First-principles data

optB88-vdW predicts that zirconium-site tantalum in cubic Laves phase ZrCo$_{2}$ (1 in every 8 substituted) has an average DOS within approximately ±0.4 eV of the Fermi level of 1.270 states/eV per atom.